When the (0001) facet of Ir₃Cu₂ [#166] (10.7 Å film) is calculated with optB88-vdW, the electronic density of states near the Fermi level (within about 0.2 eV) is 1.566 states/eV per atom. We ran rev-vdW-DF2 on Be substituting for Ge in α-GeTe [R3m] (1 in 16) (remark: doubtful: it includes the strain energy of another functional's geometry) and found that its substitutional energy is 0.3 eV. When FeGaAl [#107] is calculated with HSE06, the computed direct gap Eg,dir is 1.548 eV. When a (110) slab of AgCu₃ (about 8 Å thick ({100} on the underlying cubic axes)) is calculated with HSE06 (remark: doubtful), the work function Φ is 4.2 eV. We ran r2SCAN+D4 on an ultrathin sheet of ordered In₂SSe₁.₅Te₀.₅ [#6] (1 layer) and found that its cleaving energy is 0.2 J/m2. We ran LAK on a neutral phosphorus monovacancy (site 1 of 3) in In₃P₂As [#25] (24-atom cell) (remark: doubtful: the moment doesn't fit the electron count, so bands are partly filled on this k-mesh) and found that its total spin moment ms of the cell is 0.889 μB and its maximum local spin moment is 0.123 μB. We ran PBEsol+D3 on the (010) facet of ordered In₀.₆Al₀.₄As₀.₈Sb₀.₂ [#44] (8.5 Å film) (remark: doubtful: it includes the strain energy of another functional's geometry) and found that its surface energy γ is 0.8 J/m2. We ran HSE06 on the (101̄0) facet of Ta₂Mo₂CN [#164] (13.4 Å film) and found that its electronic density of states near the Fermi level (within about 0.2 eV) is 0.508 states/eV per atom.